DFT results

[RPBE] regular Ge-O bond near the GeO2/Ge(001) interface, 1.4 Å into the amorphous GeO2 from interface 1, total charge 0, reaction: among the atoms of Ge-O + H2O, a step that breaks Ge-O and O-H and forms Ge-O and O-H (remark: one path at one site in one model; not checked against measurements): reaction energy (final less initial state) = 0.46 eV